DFT results

With scalar-relativistic r2SCAN, we obtain for a two-atom system of uncharged He and Y in free space (energies in the center-of-mass system, collision at zero impact parameter, lowest state found) (remark: not checked against measurements) a classical turning point at 1 eV of 1.817 angstrom, a classical turning point at 3 eV of 1.523 angstrom, a classical turning point at 10 eV of 1.221 angstrom, a classical turning point at 30 eV of 0.933 angstrom, a classical turning point at 100 eV of 0.645 angstrom and a classical turning point at 300 eV of 0.4389 angstrom.
With scalar-relativistic r2SCAN, we obtain for a two-atom system of uncharged O and Te in free space (energies in the center-of-mass system, collision at zero impact parameter, lowest state found) (remark: not checked against measurements) a classical turning point at 1000 eV of 0.4726 angstrom and a classical turning point at 3000 eV of 0.3052 angstrom.
Calculations on a two-atom system of uncharged Cd and Au in free space (energies in the center-of-mass system, collision at zero impact parameter, lowest state found) with scalar-relativistic LDA (remark: not checked against measurements) yield a classical turning point at 1000 eV of 0.753 angstrom and a classical turning point at 3000 eV of 0.554 angstrom.
Calculations on a two-atom system of uncharged Li and Tc in free space (energies in the center-of-mass system, collision at zero impact parameter, lowest state found) with scalar-relativistic PBE0 (remark: not checked against measurements) yield a classical turning point at 1 eV of 1.720 angstrom, a classical turning point at 3 eV of 1.478 angstrom, a classical turning point at 10 eV of 1.188 angstrom, a classical turning point at 30 eV of 0.955 angstrom, a classical turning point at 100 eV of 0.705 angstrom and a classical turning point at 300 eV of 0.4993 angstrom.
Calculations on a two-atom system of uncharged He and Re in free space (energies in the center-of-mass system, collision at zero impact parameter, lowest state found) with scalar-relativistic PBE0 (remark: not checked against measurements) yield a classical turning point at 300 eV of 0.4735 angstrom, a classical turning point at 1000 eV of 0.299 angstrom and a classical turning point at 3000 eV of 0.1836 angstrom.
Calculations on a pair of neutral Kr atoms in vacuum (energies in the center-of-mass system, collision at zero impact parameter, lowest state found) with scalar-relativistic PBE0 (remark: the same calculation in r2SCAN missed its lab check on noble gases' repulsion below 80 eV) yield a classical turning point at 1000 eV of 0.624 angstrom and a classical turning point at 3000 eV of 0.4388 angstrom.
With scalar-relativistic MP2, we obtain for a two-atom system of uncharged Be and Sr in free space (energies in the center-of-mass system, collision at zero impact parameter, lowest state found) (remark: not checked against measurements; less sure, as one determinant describes the pair poorly) a classical turning point at 1 eV of 2.618 angstrom, a classical turning point at 3 eV of 2.057 angstrom and a classical turning point at 10 eV of 1.443 angstrom.
Calculations on a two-atom system of uncharged Fe and Re in free space (energies in the center-of-mass system, collision at zero impact parameter, lowest state found) with scalar-relativistic MP2 (remark: not checked against measurements; lacks spin-orbit coupling, which matters here; far from CCSD(T), as second order isn't enough) yield a classical turning point at 3 eV of 1.479 angstrom, a classical turning point at 10 eV of 1.385 angstrom and a classical turning point at 30 eV of 1.247 angstrom.